[r2SCAN with HSE06 band edges] BaTi4O9 (space group Pmmn), C on O's site, site 2b at 0.25 0.75 0.16, in the growth that favours it most (remark: further charges may be stable): ΔEf(q = +1) with the Fermi energy at the VBM = 0.99 eV